compound  space group  functional  birefringence  refractive index (RI)
Ba3 O5 Si1  I4/mcm  r²SCAN0, of the electrons alone, at long wavelengths  0.008  1.814